First-principles data

Task: estimate the TASK result for an O vacancy with added 2 H near the interface of SiO2 on the polar faces of 4H-SiC (0.7 Å from interface 2 on the amorphous SiO2 side, C-face (000-1) 4H-SiC/SiO2 interface) (remark: one site in one model; shallow levels aren't counted).
Answer: equilibrium defect charge for any Fermi-level position in the band gap of 4H-SiC 0.00 e